Calculated properties

AlSeCl in Pmmn, external pressure of 2 GPa by rev-vdW-DF2 -> volume 21 Å³/atom
CuInSn in P4/nmm by DFT-r2SCAN -> volume 21 Å³/atom